Computed values

* orthorhombic AsBa2BiO6 [Cmc21, orthorhombic]: PBEsol, for one domain at 0 K magnitude of the longitudinal piezoelectric coefficient d_33 along c 2.4 pC/N
* orthorhombic HgO4S [Pmn21, orthorhombic]: r²SCAN ε_∞ (r2SCAN) 3.58
* monoclinic Ag4Cl5I [C2/m, monoclinic]: r²SCAN magnetic moment 0.00 μ_B/atom
* PbNb3S6 [P63/mcm]: r²SCAN heat of formation -1.23 eV per atom
* triclinic C2N2S2Sn [P-1, triclinic]: r²SCAN+rVV10 conduction-band effective mass 1.45 m0
* rhombohedral HgKLaSe3 [R3m, rhombohedral]: r²SCAN+rVV10 magnetic moment 0.00 μ_B/atom
* cubic CsGeI3: r²SCAN+rVV10 D_calc 4.79 g/cm³, energy relative to competing phases 10 meV/atom, energy of cohesion 2.76 eV per atom
* cubic Ba3Pb4Rh4 [I-43m, cubic]: r²SCAN energy relative to competing phases 6 meV/atom, density of states at the Fermi level 0.68 per eV per atom
* hexagonal PbSbTl [P-6m2, hexagonal]: LDA magnetic moment 0.00 μ_B/atom
* orthorhombic O7SeTe2 [Pnma, orthorhombic]: r²SCAN+D4 cell volume per atom 15.2 Å³/atom
* YB3O6 [Pca21]: r²SCAN+rVV10 lowest optic-mode frequency ω_opt,min 59 cm^-1, wavenumber of the highest vibrational mode at the Brillouin zone center with TO–LO splitting 1337 cm^-1, total hyperbolic bandwidth 662 cm^-1, lowest IR-active phonon frequency 113 cm^-1
* Si6IBr [P2/m]: r²SCAN+D4 electron density-of-states effective mass 2.00 m0, minimum energy separation to the next conduction band for states near the CBM 0.03 eV, lightest principal electron mass 0.17 m0, m*_e along the heaviest axis 34.38 m0, splitting between the lowest and next conduction bands at the conduction band minimum 0.65 eV, hole DOS mass 0.80 m0